When Sc3Au2Zn2In2 (space group Cm) is calculated with vdW-DF3-opt2, the mean density of states in a window of roughly ±0.2 eV centred on EF is 0.669 states/eV per atom.
We ran r²SCAN on Zr₂SiC (space group P6₃/mmc) and found that its mean density of states in a window of roughly ±0.2 eV centred on EF is 0.358 states/eV per atom, its G_VRH is 100.6 GPa, its polycrystalline Young's modulus (Hill) is 249.0 GPa, its single-crystal elastic constant C11 is 272.6 GPa, its single-crystal elastic constant C12 is 83.10 GPa and its single-crystal elastic constant C13 is 107.3 GPa.